DFT results

With ωB97M-V//PBE0-D3(BJ), we obtain for the gas-phase reaction Ru(EtCp)(dmpd) + NH3 → Ru(EtCp)(NH2) + Hdmpd (dmpd: 2,4-dimethylpentadienyl) (remark: not checked against measurements) a ΔH_rxn at 298 K of 212.1 kJ/mol, a Gibbs energy change on reaction at 298 K and 1 bar of 188 kJ/mol, a Gibbs energy change on reaction at 500 K and 1 bar of 172 kJ/mol and a Gibbs energy change on reaction at 700 K and 1 bar of 157 kJ/mol.
With binary-encounter-Bethe (BEB) theory on Hartree-Fock orbitals with an ωB97M-V threshold, we obtain for gaseous Rh(allyl)2 (name: bis(allyl)rhodium) (remark: not checked against measurements; its ionization threshold is unsure; Hartree-Fock's electronic state may differ from DFT's) a peak value of the total electron ionisation cross-section Q_ion of 20.2 Å² and an electron energy E_max at peak ionization cross section of 75 eV.
With B3LYP-D4/C-PCM, we obtain for the intermediate that forms as HF cleaves the In–O bond of an aqueous In(OH)2(H2O)-OIn(OH)2(H2O) cluster representing In2O3 (3 further explicit waters, etchant at 1 mol/L, a path on which the metal first binds the new group; at this point: with the bond whole and a new group other than water on the metal) a d(In–O) for the bond to the leaving group of 2.213 Å, an In-F bond length (entering group) of 2.095 Å and a ∠(new ligand–central atom–leaving group) of 176 degrees.
With ωB97M-V//PBE0-D3(BJ), we obtain for the gas-phase reaction [BeEt2]2 → 2 BeEt2 (remark: not checked against measurements) a 298 K dissociation enthalpy of 95.1 kJ/mol, a Gibbs energy change on reaction at 298 K and 1 bar of 35 kJ/mol, a Gibbs energy change on reaction at 500 K and 1 bar of -7 kJ/mol and a Gibbs energy change on reaction at 700 K and 1 bar of -47 kJ/mol.